Formula, Space group, Functional, Result
ordered Hf₀.₅Zr₀.₅O₂, Cmmm, r2SCAN-L, atomic volume 12.7 Å3/atom
NbAgCo₂Ni₂, Imm2, hybrid DFT (HSE06), theoretical energy band gap 0.00 eV